Computed values

1. BiSbS3 (No. 160): PBE+D3(BJ) lattice parameter a 3.946 Å, lattice parameter c 27.29 Å, density ρ 5.780 g/cm3, mean nearest-neighbour (NN) spacing 2.735 Å, average spacing between adjacent layers 9.095 Å
2. SnSiO4 (C2221), P substituting for O (site 1 of 2), 6.25% P: PBEsol lattice parameter a 7.394 Å, b-axis lattice constant 7.409 Å, lattice parameter c 7.507 Å, avg. dopant–NN distance 2.244 Å, volume change per atom 5.255 %
3. AgTa2Sb3 (No. 115), Pt incorporated on the Ag sublattice, 1 in 4: PBEsol lattice parameter a 3.823 Å, lattice parameter c 8.318 Å, average of the 8 shortest interatomic distances from the doping site 2.778 Å, volume change per atom -0.445 %
4. Ta2O5 (No. 65): r²SCAN lattice parameter a 3.838 Å, b-axis lattice constant 13.04 Å, lattice parameter c 3.858 Å